First-principles data

crystal, case, functional, remark, result
Zn2SnO4 (P4122) with 6.25% of the Zn sites occupied by Hf (1.5×10²¹ cm⁻³), "periodic array of neutral dopants, site beside 6 O, at the undoped r2SCAN lattice, site symmetry 2, no spin-orbit coupling", HSE06 on r2SCAN geometries, "this method missed its lab check; another form is close in energy, and other methods may prefer it", calculated change in Eg on adding as many electrons to the undoped host in jellium -0.282 eV; increase in the absorption threshold energy on adding the same number of electrons to the undoped host in jellium 1.789 eV; optical mass of the pristine host at the same free-electron density with compensating jellium 0.537 m0; unscreened plasma frequency of the undoped host with the same number of electrons in a jellium background 2.82 eV
the gas-phase oxygen transfer NiCl2 + N2O → NiOCl2 + N2, -, r2SCAN-D4//ωB97X-D3(BJ), the same calculation in ωB97M-V missed its lab check on activation energies; a far lower saddle may exist, "activation enthalpy at 298 K (from separated reactants, quintet path) 230.2 kJ/mol"
amorphous Ga-Zn oxide (Ga:Zn = 2:1), "H atom (neighbours Ga at 1.57 Å (which has 3 O), Zn at 2.01 Å (4 O); nearest O at 2.57 and 2.71 Å) at an O vacancy holding one H (charge -1; as H on metal; the missing O was bonded to 2 Ga and 1 Zn; nearest metals Ga at 1.7 Å, Zn at 2.0 Å, Ga at 2.5 Å, Zn at 3.0 Å and Ga at 3.1 Å)", LAK on r2SCAN geometries, "such values missed their lab check, which had only other elements; a learned potential made the glass; metals trap two of the electrons", NQCC C_Q for ²H 0.080 MHz; quadrupole asymmetry parameter η 0.22
RhCl(CO)2 adsorbed on Al/Rh-terminated RhAl(110) precovered with 5.9 Cl per nm², 1.01 nm² cell, rev-vdW-DF2, this method missed its lab check on clean surfaces; an adsorbed state may be short-lived, energy of adsorption (negative = exothermic) -2.11 eV
"m-ZrO2(-111) surface, modified from bare by replacing O with 2 Cl (3.0 nm⁻²)", "recoil ejection of Zr from the surface, kick along the outward normal to the Zr atom, which has 4 Zr-O and 2 Zr-Cl bonds to the surface and lies 2.35 Å below the highest atom, 1.33 nm² cell at 0 K", r2SCAN molecular dynamics, "not checked against measurements; may be off, as the trajectory didn't conserve energy well; the free atom's calculated spin isn't the real one's; it probably has to squeeze past another atom; from the kinematics of one elastic head-on hit from behind, so not a sputtering threshold", minimum incident He ion energy to reach the recoil threshold 125 eV; minimum incident Ne ion energy to reach the recoil threshold 34.0 eV; minimum incident Ar ion energy to reach the recoil threshold 23.8 eV; minimum incident Kr ion energy to reach the recoil threshold 20.2 eV; minimum incident Xe ion energy to reach the recoil threshold 20.8 eV; incident e⁻ energy at the onset of ejection by direct momentum transfer 546 keV
unfunctionalized NiAl(110), "ordered monolayer of the phosphonic acid C8H19O3P (R-PO(OH)2 → RPO3H* + ½ H2, R = octyl)", r2SCAN+rVV10 on rev-vdW-DF2 geometries, "not checked against measurements; a small difference, which magnifies errors", differential reaction energy per molecule from 3.46 to 4.33 molecules/nm² (negative = favorable) -3.4 eV
S on Si's site near the interface of pseudomorphic Si0.75Ge0.25 on Si(001), "2.1 Å into the Si0.75Ge0.25 from interface 1, at a site bonded to 4 Si", TASK, one site in one model; the same calculation in HSE06 missed its lab check, "disproportionation energy U_eff for 2 D^q → D^(q+1) + D^(q−1), q = +1 0.58 eV"
a-GaZnO (Ga:Zn = 1:1), "Zn atom (with a share of the trapped electrons; neighbours O at 1.95, 2.04 and 2.34 Å; nearest metal Ga at 2.41 Å; 2.73 Å from the defect) at interstitial H (charge -1; as a hydroxyl; nearest metals Zn at 2.2 Å, Ga at 2.5 Å, Zn at 2.5 Å, Zn at 2.7 Å and Ga at 3.0 Å)", HSE06 on r2SCAN geometries, "such values missed their lab check; a learned potential made the glass; metals trap two of the electrons; the sign means little, as η is near 1", C_Q(⁶⁷Zn) 27.5 MHz; quadrupole asymmetry parameter η 0.98